Calculated properties

Within HSE06 hybrid DFT, Mg migration by the vacancy mechanism in Ga2O3 (β-phase, on Ga's site, paired with a vacancy of Ga, charge -4) (remark: The guest and the vacancy have formal charges of one sign, so they may repel, and be kept together only by the definition; this method missed its lab check) is found to have a migration barrier (along [0 1 0]) of 2.02 eV. Vacancy-assisted diffusion of substitutional Ge on C sites in C (diamond-cubic, -2 charge state) was studied in CCSD(T) embedded in RPA+ (remark: HSE06's own value at that k-point differs by 0.53 eV from that with the cell's usual sampling, so the defect's levels disperse or its state differs; this method missed its lab check), where its migration barrier (in all three dimensions) equals 8.44 eV. Within r2SCAN meta-GGA, the (10-110) alpha-BaB2O4 surface (terminated by O over BO) is found to have a filled surface states above valence top of 0.84 eV and a tensile surface stress averaged over directions of 0.1 N/m. In-site Sn (SnIn) in ScIn(BO3)2 (#148) (in the growth that favours it most) was studied in r2SCAN with HSE06 band edges, where its formation energy with Fermi level in mid gap equals -0.19 eV. Within HSE06 hybrid DFT, the Ti–vacancy complex (TiSi–VSi) in 4H-SiC (remark: Ti_Si–v_Si(0) can rearrange into a lower defect; Ti_Si–v_Si can rearrange into a lower defect; another spin is within 0.1 eV) is found to have a net spin moment (charge 0) of 0 μB. the (110) ordered Hf0.5Zr0.5Au2 surface (#123) (terminated by HfZrAu4 over HfZrAu4) was studied in r2SCAN meta-GGA, where its work function equals 4.4 eV. Within r2SCAN meta-GGA, the Pt_Zn + Zn_Pt antisite pair in ZnPtF6 (#148) (charge: 0) is found to have an energy to exchange two nearby atoms of 3.01 eV. the (010) ZnB2O4 surface (#15) (terminated by 2 O over Zn and 2 B, from the bulk band edges) was studied in r2SCAN meta-GGA, where its electron affinity equals 3.0 eV. Within r2SCAN meta-GGA, the (001) orthorhombic MnNiGe surface (terminated by Mn over Ge) is found to have a moment within spheres of topmost atoms (Mn) of 3.94 μB. A Br monovacancy (VBr) in Li2MgBr4 (#65) (site 4g at 0.26 0 0) was studied in r2SCAN with HSE06 band edges, where its unpaired electrons (charge +1) equals 0.00, its unpaired electrons (charge 0) equals 1 and its unpaired electrons (charge -1) equals 0.00. Within DD-RSH-CAM, Se-site F (FSe) in monoclinic InSe is found to have a transition level above valence band (+1/-1) of 1.37 eV and a transition level below conduction band (+1/-1) of 0.31 eV. A random alloy of Ba0.25Sr0.75MoO4 (I41/a) was studied in r2SCAN meta-GGA, where its volume equals 15 Å³ per atom. A self-trapped hole in SrSnV2O8 (C2/c) was studied in r2SCAN meta-GGA, where its trapping energy equals 0.51 eV, its level above valence band equals 1.41 eV, its distortion energy equals 0.90 eV and its hopping barrier equals 0.22 eV. the (110) C7H9BrCuN surface (#15) (terminated by a half layer of H over H (out of CH), CH (out of C2H), H, H, a half layer of C, C, C (out of C2H), C (out of CH), 3 H, C, a half layer of H and C, from the bulk band edges) was studied in r2SCAN+rVV10, where its electron affinity equals 1.9 eV. Within r2SCAN meta-GGA, the (001) DyOs2Si2 surface (#139) (terminated by a half layer of Dy over Si) is found to have a tensile surface stress averaged over directions of -0.5 N/m. the (170) ZrS3 surface (#63) (terminated by S over S, S, Zr, S and Zr, from the bulk band edges) was studied in HSE06 hybrid DFT, where its ionization potential equals 6.4 eV. Within r2SCAN with HSE06 band edges, P-site Ge (GeP) in Ca3Si8P14 (#14) (site 4e at 0.42 0.68 0.72) is found to have a transition level above valence band (0/-1) of 0.04 eV and a transition level below conduction band (0/-1) of 1.49 eV. Within r2SCAN meta-GGA, a neutral Gd monovacancy (VGd) in bixbyite Gd2O3 (site 24d at 0.28 0 0.25, Gd-rich) is found to have a unrelaxed formation energy of 15.11 eV and a change of net moment of 6 μB. Within r2SCAN+rVV10 with HSE06 band edges, a S monovacancy (VS) in Se2S (#5) (in the growth that favours it most) (remark: From another starting structure this defect rearranged the whole cell, so a lower form exists, its energies are upper limits, and its levels may be wrong) is found to have a formation energy with Fermi level in mid gap of 1.01 eV. Within HSE06 hybrid DFT, the (010) VS surface (#63) (terminated by S over 2 V, from the bulk band edges) is found to have an electron affinity of 3.3 eV. Within r2SCAN+rVV10 with HSE06 band edges, the Al self-interstitial (Al_i) in dehydroxylated pyrophyllite (Al2Si4O11) (#2) is found to have a unpaired electrons (charge +3) of 0.00, a unpaired electrons (charge +2) of 1, a unpaired electrons (charge +1) of 0.00, a unpaired electrons (charge 0) of 1 and a unpaired electrons (charge -1) of 0.00. O on P's site next to a vacancy of P in zinc-blende InP (F-43m) was studied in HSE06 hybrid DFT (remark: the host may rearrange around O_P–v_P(0)), where its metastable transition level above valence band (+1/0) equals 0.68 eV and its metastable transition level below conduction band (+1/0) equals 0.67 eV. Within r2SCAN+rVV10, the (100) Ca4GeSe5 surface (#79) (terminated by a half layer of GeSe over CaSe, from the bulk band edges) is found to have an electron affinity of 2.5 eV. Within r2SCAN meta-GGA, the (001) ScNb2O6 surface (#14) (terminated by O over Nb) is found to have an outer atoms move out from slab middle (O) of 0.10 Å. The La–Mg complex (LaZr–MgZr) in monoclinic ZrO2 was studied in HSE06 hybrid DFT (remark: the host may rearrange around La_Zr–Mg_Zr(+1); a lower state of La_Zr–Mg_Zr(+1) may be missing; shallow levels aren't counted), where its highest stable charge equals 1 e. Within HSE06 hybrid DFT, Al-site Si (SiAl) in Ga2AlN3 (#44) is found to have a transition level above valence band (+1/0) of 3.73 eV and a transition level below conduction band (+1/0) of 0.04 eV. Within r2SCAN with HSE06 band edges, Ba-site Na (NaBa) in BaSO4 (#62) (remark: further charges may be stable) is found to have a unpaired electrons (charge 0) of 1 and a unpaired electrons (charge -1) of 0.00. The (010) surface of La3BiSe6 (Cmc21) (ending in Bi over 3 Se and 3 La, from the bulk band edges) was studied in r2SCAN+rVV10, where its ionization potential equals 5.9 eV. Within r2SCAN+rVV10 with HSE06 band edges, Bi-site Eu (EuBi) in Ba2BiInS5 (#36) is found to have a unpaired electrons (charge 0) of 6 and a unpaired electrons (charge -1) of 7. Within r2SCAN with HSE06 band edges, Sb-site C (CSb) in Ti2FePtSb2 (#122) (in the growth that favours it most) (remark: further charges may be stable) is found to have a formation energy with Fermi level in mid gap of 4.99 eV. Within r2SCAN meta-GGA, a randomly substituted solid solution of Ir0.25Ti0.75O2 (#61) is found to have an energy of formation of -2.6 eV per atom. ferroelectric LiTaO3 (R3c) was studied in r2SCAN meta-GGA, where its cohesive energy with spin-orbit coupling equals 6.47 eV/atom.